Within r2SCAN molecular dynamics, the recoil ejection of AlH from the surface of surface obtained by adding 10.9 H atoms per nm² to bare Al(111) (kick along the outward normal to the group AlH as a whole, which has 3 Al-Al and 3 Al-H bonds to the surface and whose Al lies 1.58 Å below the highest atom, 0.83 nm² cell at 0 K, one trajectory after a recoil of 4.123 eV, the departing fragment being the kicked atoms with any ligands that hung on them, less any that have broken away) (remark: the fragment may still share charge with the slab where its flight was stopped) is found to have a force pulling the departing fragment back (at 9.92 fs) of 2.03 eV/Å, a force pulling the departing fragment back (at 21.53 fs) of 2.92 eV/Å, a force pulling the departing fragment back (at 36.63 fs) of -0.21 eV/Å, a force pulling the departing fragment back (at 52.77 fs) of -0.03 eV/Å, a force pulling the departing fragment back (at 69.83 fs) of 1.98 eV/Å and a force pulling the departing fragment back (at 94.53 fs) of 0.31 eV/Å.
Within r2SCAN molecular dynamics, the recoil ejection of SiI from the surface of slab of Si(100)-(2×1) with each dimer atom capped by one H and 3.4 caps per nm² subsequently exchanged for I (kick along the outward normal to the group SiI as a whole, which has 3 Si-Si bonds to the surface and whose Si lies 2.27 Å below the highest atom, 1.18 nm² cell at 0 K, one trajectory after a recoil of 31.27 eV, the departing fragment being the kicked atoms with any ligands that hung on them, less any that have broken away) is found to have a force pulling the departing fragment back (at 62.62 fs) of 1.60 eV/Å, a force pulling the departing fragment back (at 72.15 fs) of 1.30 eV/Å and a force pulling the departing fragment back (at 140.83 fs) of 0.23 eV/Å.